{"formula": "Ni2IrZnB", "sg": "P4/mmm", "xc": "DFT-r2SCAN", "imaginary part of the dielectric constant due to interband transitions at 3 eV": 9.7, "imaginary part of the dielectric constant due to interband transitions at 5 eV": 8.5}
{"formula": "NbRh₆Pt₂", "sg": "C2/m", "xc": "DFT-r2SCAN", "imaginary part of the dielectric constant due to interband transitions at 0.5 eV": 240, "imaginary part of the dielectric constant due to interband transitions at 0.75 eV": 131, "imaginary part of the dielectric constant due to interband transitions at 1 eV": 82, "imaginary part of the dielectric constant due to interband transitions at 1.25 eV": 63, "imaginary part of the dielectric constant due to interband transitions at 1.5 eV": 48, "imaginary part of the dielectric constant due to interband transitions at 2 eV": 35}
{"formula": "LuCuSb₂", "sg": "P4/nmm", "xc": "DFT-r2SCAN", "imaginary part of the dielectric constant due to interband transitions at 3 eV": 21, "imaginary part of the dielectric constant due to interband transitions at 5 eV": 8.8}
{"formula": "Ca₄Zn₃", "sg": "R3̄m", "xc": "DFT-r2SCAN", "imaginary part of the dielectric constant due to interband transitions at 3 eV": 5.2, "imaginary part of the dielectric constant due to interband transitions at 5 eV": 3.3}
{"formula": "NiPd₂Te₄", "sg": "C2/m", "xc": "DFT-r2SCAN", "imaginary part of the dielectric constant due to interband transitions at 3 eV": 7.9, "imaginary part of the dielectric constant due to interband transitions at 5 eV": 5.2}
{"formula": "Pd₃S", "sg": "Cmcm", "xc": "DFT-r2SCAN", "imaginary part of the dielectric constant due to interband transitions at 0.5 eV": 60, "imaginary part of the dielectric constant due to interband transitions at 0.75 eV": 36, "imaginary part of the dielectric constant due to interband transitions at 1 eV": 25, "imaginary part of the dielectric constant due to interband transitions at 1.25 eV": 33, "imaginary part of the dielectric constant due to interband transitions at 1.5 eV": 31, "imaginary part of the dielectric constant due to interband transitions at 2 eV": 13}
{"formula": "Pd₂Al₁₃", "sg": "P1̄", "xc": "DFT-r2SCAN", "imaginary part of the dielectric constant due to interband transitions at 0.5 eV": 206, "imaginary part of the dielectric constant due to interband transitions at 0.75 eV": 116, "imaginary part of the dielectric constant due to interband transitions at 1 eV": 75, "imaginary part of the dielectric constant due to interband transitions at 1.25 eV": 52, "imaginary part of the dielectric constant due to interband transitions at 1.5 eV": 43, "imaginary part of the dielectric constant due to interband transitions at 2 eV": 28}
{"formula": "CaMgAg", "sg": "Cmcm", "xc": "DFT-r2SCAN", "imaginary part of the dielectric constant due to interband transitions at 3 eV": 3.1, "imaginary part of the dielectric constant due to interband transitions at 5 eV": 2.7}